Computed values

According to TPSS, HgPbS2 [P-4m2] (remark: doubtful: the cell and its end members may not have kept one structure) has an energy of mixing from HgS and PbS in the F-43m structure of 28.10 meV/atom.